First-principles data

NH$_2$/NH-terminated amorphous Si$_3$N$_4$ (4.3 NH$_2$/nm², 4.3 NH/nm²), reaction N-H* + Ru(cymene)(chd) → N-Ru(cymene)(chd·H)* (Ru(cymene)(chd) = (1,3-cyclohexadiene)(p-cymene)ruthenium) at a full inhibitor layer of acetylacetone (enol) (bound by Hacac + NH2* → C5H7O2* + NH3; 3.4 per nm²), less one molecule per cell,, 1.16 nm² cell
functional: optB88-vdW//r²SCAN+rVV10
remark: not checked against measurements; a spectator ligand has slipped on or left its metal; its edge-sharing tetrahedra may be unusually reactive; one patch of a glass that a learned potential made; other bonds change too; the slab has a lower form
reaction energy from the separated reactants to the adsorbed products: 0.37 eV

reaction Ni(iPr-dad)2(g) + SiHCl3(g) + H2(g) → NiSi(s) + 2 CH3C(CH2)NH2(g) + 2 CH2CNH(g) + 3 C2H4(g) + 3 HCl(g), iPr-dad: 1,4-diisopropyl-1,4-diazabutadiene
functional: ωB97M-V with measured sublimation enthalpies and rev-vdW-DF2's formation energy of the solid
remark: this method missed its lab check
ΔH$_r$ at 298 K: 6.51 eV

conversion of [MoO$_2$(OH)$_2$(H$_2$O)] to [MoO$_2$(O$_2$)(H$_2$O)$_2$] in water with uptake of H$_2$O$_2$ and release of H$_2$O, ligand, in any protonation state: peroxide
functional: PBE0-D3(BJ)/SMD//B3LYP-D4 with 12 explicit outer waters
remark: not checked against measurements, and ωB97M-V/SMD's mean absolute error on binding constants is 1.8 log units
log K$_{eq}$ at 25 °C: 6.4

*Al(C$_2$H$_5$)$_3$Cl + *CoCl → *Al(C$_2$H$_5$)$_2$Cl + *Co(C$_2$H$_5$)Cl on the mixed Al/Co-terminated CoAl(110) surface
functional: optB88-vdW//rev-vdW-DF2
remark: the same calculation in rev-vdW-DF2 missed its lab check; the program warned about an electronic state; the path may rise further; the barrier may be far too high, as the path may not begin at the reactant's lowest pose; only an estimate, as no saddle converged; further bonds break past the saddle
activation barrier with respect to the separately adsorbed reactants: 1.03 eV

gaseous pyrrolidine, N atom (bonded to H and 2 C), isolated molecule
functional: r²SCAN+rVV10
nitrogen–hydrogen bond length: 1.02 angstrom
nitrogen–carbon bond length: 1.47 angstrom

gaseous Al(Me-amd)(C2H5)2, Me-amd: N,N'-dimethylacetamidinate
functional: PBE0-D3(BJ)
central Al to ligand C bond distance: 1.97 angstrom
central Al to ligand N bond distance: 1.941 angstrom
IAO partial charge of the central Al atom: 1.12 e
atoms-in-molecules (AIM) charge of the central Al: 2.37 e

Mg (Im-3m)
functional: RPBE
remark: not checked against measurements; the lattice has imaginary phonons at 295 K in one or more functionals
combined area of the spin-up and spin-down Fermi surfaces: 35.6 Å⁻²
⟨v$_F$⟩: 12.4 ×10⁵ m/s
density of states at the Fermi level: 0.436 states/(eV atom)

O vacancy filled by one H in amorphous In-Ga-Zn oxide, In:Ga:Zn atomic ratio 5:1:3, 12 sampled sites that can trap electrons, Fermi level at the conduction band minimum
functional: HISS
remark: a learned potential made the glass; not checked against measurements
percentage of sites with q = +1 as the lowest-energy charge state: 100 %